Computed values

Q: What does PET-OMat-S (machine-learned potential) give for Co3CuInBi [P3m1, #156]?
A: The softest optical mode frequency at q = 0 (negative if unstable) is 80.94 cm⁻¹.